Within r2SCAN ΔSCF on r2SCAN+rVV10 geometries, a surface Ti atom (bonded to 5 N, and to C of the adsorbate; 0.1 Å below the adsorbate-free surface's top heavy atom) beside intact adsorbed GaMe3 on pristine TiN (100) facet (θ = 0.86 nm⁻²) (remark: its lab check passed, but had no case like this; its calibration, in a metal, may not carry over) is found to have a Ti 2p3/2 core-electron binding energy (CEBE) from E_F on a scale anchored to one measured line of 454.81 eV.